Simulation summary

Task: estimate the optB86b-vdW result for NbCoGe (space group P6_3mc).
Answer: V/N 15 Å^3/atom

Task: estimate the PET-OMAD-S+D3(BJ) (machine-learned potential) result for BaSiP2O8 (space group C2/m) (-2% uniaxial strain along [010]).
Answer: total energy per atom referenced to zero strain 3.880 meV/atom and axial stress under uniaxial loading (tensile positive) -5.084 GPa

Task: estimate the PBEsol+D3(BJ) result for copper germanium telluride (Cu2GeTe3) (space group Imm2) (+2% biaxial strain in the (010) plane).
Answer: mean density of states in a window of roughly ±0.2 eV centred on E_F 0.226 states/eV per atom

Q: What does DFT-PBEsol give for YNbN2 (space group P6_3/mmc) (+1.5% biaxial strain in the (0001) plane)?
A: The computed E_g is 0.0 eV.

Task: estimate the PBEsol+SOC result for NaCl-type cadmium selenide (+2.4% biaxial strain in the (110) plane).
Answer: mean density of states in a window of roughly ±0.2 eV centred on E_F 0.284 states/eV per atom and mean carrier speed at the Fermi energy 3.973 10⁵ m/s

Task: estimate the r2SCAN+SOC result for Sr2Y (space group R-3m).
Answer: formation energy per atom 0.2 eV/atom

Task: estimate the DFT-HSE06 result for Rb3WO3F3 (space group R3).
Answer: V/N 20 Å^3/atom

Q: What does DFT-HSE06 give for D022 VPd3 (space group I4/mmm) (+1% biaxial strain in the (001) plane) (remark: doubtful: the cells may be in different spin or electronic states, so their differences needn't come from the stated change)?
A: The total energy per atom referenced to zero strain is -32.55 meV/atom.